* Br₂C₆F₄ [P2₁/c]: hybrid DFT (HSE06) calculated Eg (direct) 4.32 eV, calculated SOC-corrected band gap 4.32 eV